Calculated properties

* monoclinic Mo2W3Ta2 [C2/m, monoclinic]: PET-OMat-S (machine-learned potential) shear modulus (VRH average) 98.35 GPa, Hill Young's modulus EH 261.2 GPa, ν (Hill average) 0.328
* monoclinic Zn2Cd8SeS7Te2 [C2, monoclinic]: Stillinger-Weber (force field) shear modulus (VRH average) 31.96 GPa, Hill Young's modulus EH 81.60 GPa, max. Γ phonon freq. (computed cell) 418.6 cm⁻¹, energy relative to the composition-weighted average of Cd4ZnS4Te and Cd4ZnSe4Te in their Imm2 forms 4.443 meV atom⁻¹, ν (Hill average) 0.277, polycrystalline longitudinal sound velocity 4.488 km s⁻¹
* tetragonal Al2Co3Mo [P4/mmm, tetragonal]: PET-OMat-S (machine-learned potential) shear modulus (VRH average) 116.5 GPa, Hill Young's modulus EH 292.0 GPa, elastic tensor component C11 339.6 GPa, elastic tensor component C12 110.3 GPa, elastic tensor component C13 150.4 GPa, elastic tensor component C33 278.4 GPa
* Ta3Ti2C5 [R-3m]: PET-OMat-S (machine-learned potential) shear modulus (VRH average) 182.0 GPa, Hill Young's modulus EH 450.6 GPa, elastic tensor component C11 523.9 GPa, elastic tensor component C12 163.3 GPa, elastic tensor component C13 179.0 GPa, elastic tensor component C33 490.1 GPa
* orthorhombic PdLa2As [Cmcm, orthorhombic]: MACE-MPA-0 (machine-learned potential) shear modulus (VRH average) 25.37 GPa, Hill Young's modulus EH 66.33 GPa, ν (Hill average) 0.307, polycrystalline longitudinal sound velocity 3.671 km s⁻¹, shear sound speed (polycrystalline) 1.936 km s⁻¹, elastic-constant Debye temperature TD 211.8 K
* PbS [P63/mmc]: DFT-PBEsol shear modulus (VRH average) 26.43 GPa, Hill Young's modulus EH 68.83 GPa, elastic tensor component C11 75.46 GPa, elastic tensor component C12 40.62 GPa, elastic tensor component C13 47.08 GPa, elastic tensor component C33 114.2 GPa; vs expt.: PbS (Fm-3m): shear modulus 34.3 GPa (treated as isotropic solid); PbS (cubic, Fm-3m): Young's modulus 84 GPa (293 K, polycrystal average from single-crystal data)
* SrSiV2O8 [P-3]: GAM (remark: doubtful: the cell is unstable against strain in DFT) shear modulus (VRH average) 39.99 GPa, Hill Young's modulus EH 103.9 GPa, elastic tensor component C11 165.5 GPa, elastic tensor component C12 84.17 GPa, elastic tensor component C13 46.14 GPa, elastic tensor component C33 117.8 GPa
* Sc8Fe2In3Ga3 [I4/mmm]: PET-OMat-S (machine-learned potential) shear modulus (VRH average) 42.50 GPa, Hill Young's modulus EH 108.2 GPa, max. Γ phonon freq. (computed cell) 309.4 cm⁻¹, energy relative to the composition-weighted average of Sc4FeGa3 and Sc4FeIn3 in their P4/mmm forms 20.23 meV atom⁻¹, ν (Hill average) 0.272, polycrystalline longitudinal sound velocity 4.974 km s⁻¹
* orthorhombic Ag6MoCrS8 [Amm2, orthorhombic]: SevenNet-0 (machine-learned potential) shear modulus (VRH average) 10.76 GPa, Hill Young's modulus EH 30.20 GPa, max. Γ phonon freq. (computed cell) 414.6 cm⁻¹, energy relative to the composition-weighted average of CrAg3S4 and MoAg3S4 in their I-42m forms -4.667 meV atom⁻¹, ν (Hill average) 0.404, polycrystalline longitudinal sound velocity 3.753 km s⁻¹
* Ta8Ni3Pt [P422]: EAM (force field) shear modulus (VRH average) 51.68 GPa, Hill Young's modulus EH 140.6 GPa, max. Γ phonon freq. (computed cell) 281.5 cm⁻¹, energy relative to the composition-weighted average of Ta2Ni and Ta2Pt in their I4/mcm forms -5.193 meV atom⁻¹, ν (Hill average) 0.360, polycrystalline longitudinal sound velocity 3.880 km s⁻¹
* monoclinic HfTlS2F [P2_1/m, monoclinic]: DFT-PBEsol shear modulus (VRH average) 13.64 GPa, Hill Young's modulus EH 35.77 GPa, ν (Hill average) 0.311, polycrystalline longitudinal sound velocity 2.720 km s⁻¹, shear sound speed (polycrystalline) 1.425 km s⁻¹
* Cr2AsPS8 [Cm]: rVV10 shear modulus (VRH average) 19.20 GPa, Hill Young's modulus EH 48.49 GPa, max. Γ phonon freq. (computed cell) 545.5 cm⁻¹, largest local spin magnetic moment μ_spin 2.684 μB, energy relative to the composition-weighted average of CrPS4 and CrAsS4 in their C2/m forms 3.581 meV atom⁻¹, ν (Hill average) 0.263
* tetragonal Ga2AgNaTe4 [I-42m, tetragonal]: PET-OMat-S+D3(BJ) (machine-learned potential) shear modulus (VRH average) 6.69 GPa, Hill Young's modulus EH 18.88 GPa, elastic tensor component C11 40.64 GPa, elastic tensor component C12 33.45 GPa, elastic tensor component C13 29.95 GPa, elastic tensor component C33 56.84 GPa
* orthorhombic PtSi [Pnma]: PET-OMat-S (machine-learned potential) shear modulus (VRH average) 61.25 GPa, Hill Young's modulus EH 164.7 GPa, ν (Hill average) 0.344, polycrystalline longitudinal sound velocity 4.619 km s⁻¹, shear sound speed (polycrystalline) 2.250 km s⁻¹, elastic-constant Debye temperature TD 303.1 K
* Cd4HfSn3O12 [P-1]: SevenNet-0 (machine-learned potential) shear modulus (VRH average) 69.02 GPa, Hill Young's modulus EH 181.8 GPa, max. Γ phonon freq. (computed cell) 694.4 cm⁻¹, energy relative to the composition-weighted average of CdSnO3 and CdHfO3 in their Pnma forms -3.393 meV atom⁻¹, ν (Hill average) 0.317, polycrystalline longitudinal sound velocity 5.781 km s⁻¹
* trigonal Bi2Li3Na2Cs [P3m1, trigonal]: PET-MAD-S 1.6+D3(BJ) (machine-learned potential) shear modulus (VRH average) 8.08 GPa, Hill Young's modulus EH 20.42 GPa, elastic tensor component C11 35.15 GPa, elastic tensor component C12 9.77 GPa, elastic tensor component C13 2.37 GPa, elastic tensor component C33 31.71 GPa
* hexagonal TaTi5 [P-62m, hexagonal]: EAM (force field) (remark: doubtful: the cell is unstable against strain in DFT) shear modulus (VRH average) 31.31 GPa, Hill Young's modulus EH 85.75 GPa, elastic tensor component C11 144.4 GPa, elastic tensor component C12 104.1 GPa, elastic tensor component C13 69.46 GPa, elastic tensor component C33 211.0 GPa
* In2AlGaP2As2 [P2]: DFT-PBEsol shear modulus (VRH average) 35.72 GPa, Hill Young's modulus EH 91.35 GPa, energy relative to the composition-weighted average of InGaPAs and InAlPAs in their P2221 forms 1.133 meV atom⁻¹, ν (Hill average) 0.279, calculated Vickers hardness (empirical relation) 5.394 GPa, polycrystalline longitudinal sound velocity 5.000 km s⁻¹
* monoclinic Y3La3P2As4 [C2, monoclinic]: PET-OMat-S (machine-learned potential) shear modulus (VRH average) 42.24 GPa, Hill Young's modulus EH 105.6 GPa, max. Γ phonon freq. (computed cell) 252.1 cm⁻¹, energy relative to the composition-weighted average of La3PAs2 and Y3PAs2 in their Immm forms 18.99 meV atom⁻¹, ν (Hill average) 0.249, polycrystalline longitudinal sound velocity 4.819 km s⁻¹
* InGaSe3 [Cc]: PET-OMAD-S (machine-learned potential) shear modulus (VRH average) 15.33 GPa, Hill Young's modulus EH 38.61 GPa, ν (Hill average) 0.260, polycrystalline longitudinal sound velocity 2.985 km s⁻¹, shear sound speed (polycrystalline) 1.701 km s⁻¹, elastic-constant Debye temperature TD 189.0 K
* hexagonal VTaSi [P-62m, hexagonal]: SevenNet-l3i5 (machine-learned potential) shear modulus (VRH average) 83.82 GPa, Hill Young's modulus EH 221.0 GPa, elastic tensor component C11 309.2 GPa, elastic tensor component C12 144.4 GPa, elastic tensor component C13 166.1 GPa, elastic tensor component C33 258.0 GPa
* IrRhCoAl3 [P4mm]: PET-OMat-S (machine-learned potential) shear modulus (VRH average) 108.1 GPa, Hill Young's modulus EH 273.7 GPa, elastic tensor component C11 317.5 GPa, elastic tensor component C12 135.8 GPa, elastic tensor component C13 133.1 GPa, elastic tensor component C33 320.4 GPa
* monoclinic NiTaHfSi2 [C2/m, monoclinic]: PET-OMat-S (machine-learned potential) shear modulus (VRH average) 105.6 GPa, Hill Young's modulus EH 266.1 GPa, ν (Hill average) 0.260, polycrystalline longitudinal sound velocity 5.546 km s⁻¹, shear sound speed (polycrystalline) 3.157 km s⁻¹, elastic-constant Debye temperature TD 424.9 K
* Nb5Ru6Pt [Immm]: SevenNet-0 (machine-learned potential) shear modulus (VRH average) 26.91 GPa, Hill Young's modulus EH 77.52 GPa, ν (Hill average) 0.440, polycrystalline longitudinal sound velocity 4.793 km s⁻¹, shear sound speed (polycrystalline) 1.564 km s⁻¹, elastic-constant Debye temperature TD 210.7 K
* tetragonal Cu2NiPt [I-4m2, tetragonal]: DFT-PBEsol shear modulus (VRH average) 70.33 GPa, Hill Young's modulus EH 190.1 GPa, elastic tensor component C11 264.4 GPa, elastic tensor component C12 186.0 GPa, elastic tensor component C13 186.9 GPa, elastic tensor component C33 267.4 GPa
* monoclinic Sn2Pt3SeS9 [Cm, monoclinic]: MACE-MPA-0+D3(BJ) (machine-learned potential) shear modulus (VRH average) 26.59 GPa, Hill Young's modulus EH 68.35 GPa, ν (Hill average) 0.285
* cubic W2Ta12TiZr [Fm-3, cubic]: EAM (force field) shear modulus (VRH average) 54.55 GPa, Hill Young's modulus EH 147.1 GPa, max. Γ phonon freq. (computed cell) 208.7 cm⁻¹, energy relative to the composition-weighted average of TiTa6W and ZrTa6W in their Pm-3 forms -3.385 meV atom⁻¹, ν (Hill average) 0.348, polycrystalline longitudinal sound velocity 3.961 km s⁻¹
* Cd3ZnO4 [Cmmm]: DFT-PBEsol shear modulus (VRH average) 45.57 GPa, Hill Young's modulus EH 123.0 GPa, ν (Hill average) 0.350, polycrystalline longitudinal sound velocity 5.001 km s⁻¹, shear sound speed (polycrystalline) 2.404 km s⁻¹, elastic-constant Debye temperature TD 348.7 K
* Ta3W4 [I4/mmm]: PET-MAD-S 1.6 (machine-learned potential) shear modulus (VRH average) 88.96 GPa, Hill Young's modulus EH 230.7 GPa, elastic tensor component C11 306.8 GPa, elastic tensor component C12 129.6 GPa, elastic tensor component C13 139.7 GPa, elastic tensor component C33 271.8 GPa
* monoclinic AlGa3As2Sb2 [Cm, monoclinic]: SevenNet-l3i5 (machine-learned potential) shear modulus (VRH average) 22.63 GPa, Hill Young's modulus EH 58.85 GPa, ν (Hill average) 0.300, calculated Vickers hardness (empirical relation) 3.417 GPa, polycrystalline longitudinal sound velocity 4.036 km s⁻¹, shear sound speed (polycrystalline) 2.157 km s⁻¹
* tetragonal InPt2Ti2 [P4/mbm, tetragonal]: PET-MAD-S 1.6 (machine-learned potential) shear modulus (VRH average) 51.39 GPa, Hill Young's modulus EH 138.0 GPa, elastic tensor component C11 216.1 GPa, elastic tensor component C12 127.0 GPa, elastic tensor component C13 123.3 GPa, elastic tensor component C33 159.7 GPa
* tetragonal ordered Hg0.6Zn0.4Te [I-4m2, tetragonal]: Stillinger-Weber (force field) shear modulus (VRH average) 16.18 GPa, Hill Young's modulus EH 43.46 GPa, elastic tensor component C11 73.96 GPa, elastic tensor component C12 30.03 GPa, elastic tensor component C13 36.69 GPa, elastic tensor component C33 61.96 GPa